First-principles data

According to HSE06@PBE, a two-dimensional (2D) nanosheet of BiSb₃Se₆ has an electron affinity of 4.82 eV.
According to HSE06, Pb₂FeH₆ (Fm3̄m) has a theoretical smallest direct gap of 2.409 eV.